DFT results

r2SCAN+U gives Mo2Y2O7 (I41/a) a maximum local magnetic moment of 1.15 μB and a volume magnetization μ0M of 0.34 T.
r2SCAN gives MnRhIr (P4/mmm) (remark: the magnetic order is undecided) a maximum local magnetic moment of 3.66 μB, a volume magnetization μ0M of 0.16 T, a magnitude of the spin polarisation of the Fermi-level density of states of 13 % and an energy advantage of parallel spin alignment over the best alternative arrangement of -319 meV per magnetic atom.
r2SCAN predicts that MoTi3B2 (Amm2) has a maximum local magnetic moment of 0.20 μB, a volume magnetization μ0M of 0.10 T, a magnitude of the spin polarisation of the Fermi-level density of states of 0.0 % and an energy advantage of parallel spin alignment over the best alternative arrangement of 0.0 meV per magnetic atom.
r2SCAN+U+rVV10 predicts that PdFeOCl3 (Pm) has a maximum local magnetic moment of 3.77 μB, a volume magnetization μ0M of 0.00 T and an energy advantage of parallel spin alignment over the best alternative arrangement of -157 meV per magnetic atom.
r2SCAN gives full-Heusler MnNi2Ge a maximum local magnetic moment of 3.68 μB, a volume magnetization μ0M of 1.06 T, a magnitude of the spin polarisation of the Fermi-level density of states of 21 % and an energy advantage of parallel spin alignment over the best alternative arrangement of 83 meV per magnetic atom.
r2SCAN predicts that Ni6Mn3Mg4Sb7 (R3) has a maximum local magnetic moment of 3.93 μB, a volume magnetization μ0M of 0.37 T, a magnitude of the spin polarisation of the Fermi-level density of states of 12 % and an energy advantage of parallel spin alignment over the best alternative arrangement of 44 meV per magnetic atom.
r2SCAN+U gives Cu2CoF9 (P-3m1) a maximum local magnetic moment of 3.02 μB and a volume magnetization μ0M of 0.00 T.
r2SCAN predicts that Al3Er2C4 (P63/mmc) (remark: 4f moments left out; the magnetic order is undecided) has a maximum local magnetic moment of 0.36 μB, a volume magnetization μ0M of 0.00 T, a magnitude of the spin polarisation of the Fermi-level density of states of 0.0 % and an energy advantage of parallel spin alignment over the best alternative arrangement of -1 meV per magnetic atom.
PBE predicts that Zn2PtMn (Fm-3m) has a maximum local magnetic moment of 3.58 μB, a volume magnetization μ0M of 0.74 T, a magnitude of the spin polarisation of the Fermi-level density of states of 10 % and an energy advantage of parallel spin alignment over the best alternative arrangement of 110 meV per magnetic atom.
r2SCAN gives Co2GdLaO6 (Pmn21) a maximum local magnetic moment of 6.87 μB and a volume magnetization μ0M of 0.75 T.
r2SCAN gives LaNi5Sn (P63/mmc) (remark: the magnetic order is undecided) a maximum local magnetic moment of 0.51 μB, a volume magnetization μ0M of 0.00 T, a magnitude of the spin polarisation of the Fermi-level density of states of 0.0 % and an energy advantage of parallel spin alignment over the best alternative arrangement of -2 meV per magnetic atom.
r2SCAN gives Li7Co2O7 (P-31m) (remark: the magnetic order is undecided) a maximum local magnetic moment of 0.59 μB.
r2SCAN predicts that CoInCm2O6 (P21/c) has a maximum local magnetic moment of 6.37 μB, a volume magnetization μ0M of 0.00 T and an energy advantage of parallel spin alignment over the best alternative arrangement of -9 meV per magnetic atom.
r2SCAN gives VLiTe2 (P-3m1) a maximum local magnetic moment of 2.23 μB, a volume magnetization μ0M of 0.25 T, a magnitude of the spin polarisation of the Fermi-level density of states of 90 % and an energy advantage of parallel spin alignment over the best alternative arrangement of 22 meV per magnetic atom.
r2SCAN gives ScIn (P4/mmm) a maximum local magnetic moment of 0.40 μB, a volume magnetization μ0M of 0.00 T, a magnitude of the spin polarisation of the Fermi-level density of states of 0.0 % and an energy advantage of parallel spin alignment over the best alternative arrangement of -4.3 meV per magnetic atom.
r2SCAN gives FeP2O7 (P21) a maximum local magnetic moment of 3.30 μB, a volume magnetization μ0M of 0.38 T and an energy advantage of parallel spin alignment over the best alternative arrangement of 10 meV per magnetic atom.